First-principles data

Formula; Symmetry; Functional; Density [g/cm³]; E_coh [eV/atom]
MgHfPd2Sb2; I-42d, tetragonal; DFT-r2SCAN; 8.66; 4.34